Task: estimate the r²SCAN+U and PBEsol+U result for the zinc cobalt oxide Zn4CoO5 in P3m1.
Answer: strongest infrared line 399 cm-1, strongest infrared line's intensity 2300 km/mol, total infrared intensity 5049 km/mol and highest polar longitudinal frequency 567 cm-1

Task: estimate the r2SCAN meta-GGA result for the barium calcium zinc sulfide BaCaZnS3 in Cmcm.
Answer: static dielectric constant 12.0

Q: What does HSE06 + spin-orbit coupling give for electron carriers in Bi2SSe2 in Immm?
A: The Seebeck coefficient at 900 K (doping 1e+18 per cm³) is -64 μV/K, the Seebeck coefficient at 900 K (doping 1e+19 per cm³) is -110 μV/K and the Seebeck coefficient at 900 K (doping 1e+20 per cm³) is -166 μV/K.

Task: estimate the r2SCAN meta-GGA result for La2O2(O2) in Immm (at 300 K).
Answer: lattice thermal conductivity within one 100 nm grain (a) 8.3 W/(m K), lattice thermal conductivity within one 100 nm grain (b) 7.2 W/(m K) and lattice thermal conductivity within one 100 nm grain (c) 3.2 W/(m K)

Q: What does r²SCAN + spin-orbit coupling give for Ga2GeTe in I-42d (remark: The undoped crystal's own electrons and holes change the coefficient by 10 μV/K or more up to 10¹⁸ per cm³ at 900 K, and the second set's often at heavier doping and lower temperature too. Those values hang on the gap, and on giving electrons and holes the same relaxation time. r2SCAN usually makes a gap too narrow. HSE06 gives these bands a gap of 1.00 eV)?
A: The undoped conductivity over relaxation time (a, 600 K) is 0.0059 ×10¹⁸ per Ω m s, the undoped conductivity over relaxation time (a, 900 K) is 0.11 ×10¹⁸ per Ω m s, the undoped conductivity over relaxation time (c, 600 K) is 0.0054 ×10¹⁸ per Ω m s and the undoped conductivity over relaxation time (c, 900 K) is 0.10 ×10¹⁸ per Ω m s.

Task: estimate the r2SCAN meta-GGA result for Zr4Pd2O in Fd-3m (remark: has imaginary modes; without LO-TO splitting).
Answer: highest zone-center phonon frequency 372 cm-1

Task: estimate the HSE06 + spin-orbit coupling result for holes in Mg3N2 in R-3c.
Answer: Seebeck coefficient at 600 K (doping 1e+18 per cm³) 697 μV/K, Seebeck coefficient at 600 K (doping 1e+19 per cm³) 500 μV/K, Seebeck coefficient at 600 K (doping 1e+20 per cm³) 309 μV/K and Seebeck coefficient at 600 K (doping 1e+21 per cm³) 158 μV/K

Task: estimate the r²SCAN+U result for BaMnO8S2 in R-3 (at a temperature of 300 K).
Answer: lattice thermal conductivity 2.1 W/(m K), isotopically pure lattice thermal conductivity 2.1 W/(m K), lattice thermal conductivity in 100 nm grains 1.7 W/(m K), lattice thermal diffusivity 0.98 mm²/s, isochoric heat capacity 2.11 MJ/(m³ K) and heat capacity weighted anharmonic linewidth percent of frequency 3.1